{"compound": "CaF2(111)", "system": "reaction Ca* + F* + HI(g) → CaI* + HF(g) at a top Ca atom (originally bonded to 7 F), 1.52 nm² cell", "method": "rev-vdW-DF2//r2SCAN+rVV10", "remark": "not checked against measurements", "reaction energy for uptake of the ligand [eV]": -0.05}
{"compound": "beta-Si₃N₄", "system": "point defect Irᵢ, in the q = +3 charge state", "method": "r²SCAN", "remark": "such values missed their lab check; the frozen core may make Si's shifts 10 to 20% too large", "ΔEB(Si 2p) relative to the perfect crystal (initial state, mean of 6 atoms 2.8 Å from the defect centre) [eV]": 1.91}